## interstitial Cu at the Σ5 (001) twist grain boundary in diamond-cubic Si, charge +1, one solute atom per 1.48 nm²
hybrid DFT (HSE06) results
remark: not checked against measurements; no finite-size charge correction
segregation energy from an interstitial site in bulk Si (negative if bound) (most stable site): -0.61 eV